At the DFT-r2SCAN level, Ca2PdCu (Fm-3m) shows a partial DOS of Ca 3d states at EF per eV and Ca atom of 0.56, a partial DOS of Pd 4d states at EF per eV and Pd atom of 0.085 and a partial DOS of Cu 3d states at EF per eV and Cu atom of 0.036.
According to DFT-r2SCAN, Ca1 Ga2 Pt2 Sr1 (P-3m1) has a partial DOS of Sr 4d states at EF per eV and Sr atom of 0.41, a partial DOS of Ca 3d states at EF per eV and Ca atom of 0.34, a partial DOS of Pt 5d states at EF per eV and Pt atom of 0.23, a partial DOS of Ga 4s states at EF per eV and Ga atom of 0.055 and a partial DOS of Ga 4p states at EF per eV and Ga atom of 0.79.